Computed values

Ge2 Se5 Sr2 (P21/c)
functional: r²SCAN+rVV10
heat of formation: -1.3 eV per atom

PtSi3P2 (P1), O on P's site, site 1a at 0.94 0.56 0.6
functional: r²SCAN with HSE06 band edges
charge-state transition level (+/0) referenced to the VBM: 0.58 eV
charge-state transition level (+/0) under the CBM: 0.44 eV
charge-state transition level (0/-) referenced to the VBM: 0.93 eV
charge-state transition level (0/-) under the CBM: 0.09 eV